Computed values

ZrTiB4 (P6/mmm) (1 + 1 superlattice) was studied in PBEsol (remark: doubtful: two programs disagree under PBEsol), where its phonon-induced electrical resistivity parallel to the basal plane at 300 K equals 4.959 μΩ-cm, its phonon-induced electrical resistivity in the c direction at 300 K equals 7.508 μΩ-cm and its dimensionless electron–phonon coupling λel-ph equals 0.107.
AlB3N4 (Pm) (uniaxially strained by -0.5% along [001]) was studied in rev-vdW-DF2, where its energy difference ΔE with respect to the unstrained lattice equals 0.188 meV/atom and its uniaxial stress (tension positive) equals -1.523 GPa.
Within r2SCAN+rVV10, Mo2SSe2Te3W (Cm) (under biaxial strain of +1.5% in the (001) plane) is found to have a largest Mo–ligand distance in the first coordination shell of 2.732 Å and an εzz (z normal to the (001) plane) of -1.064 %.
AsCa4OSb (I4mm) was studied in LDA (remark: without LO-TO splitting), where its highest-frequency Γ mode without LO–TO splitting equals 402 1/cm.